DFT results

formula & space group & system & theory & shortest P–Mg bond length, q = -3 [angstrom] & off-centre displacement of the P atom at charge -3 [angstrom] \\
\hline
CdMg₃Te₄ & #215 & P on the Cd site (P_Cd), an ordered alloy & DD-RSH-CAM & 2.41 & 2.42 \\